Calculations on NbO (niobium(II) oxide) (P4/nmm) (lattice parameters set to VO values) with OFR2 yield a density of states within about 0.2 eV of the Fermi energy of 0.353 states/eV per atom and an average electron speed at the Fermi level of 6.880 10⁵ m/s. Calculations on Eu (P63/mmc) with PBEsol+U yield a theoretical energy gap of 0.0 eV. Experimentally, Eu (phase not stated) has a band gap of 0 eV (metallic, no gap).